DFT results

r2SCAN gives the neutral nitrogen interstitial in AuAg3 (I4/mmm) (Au-rich limit, 32-atom supercell) (remark: doubtful) an energy of formation of 3.70 eV.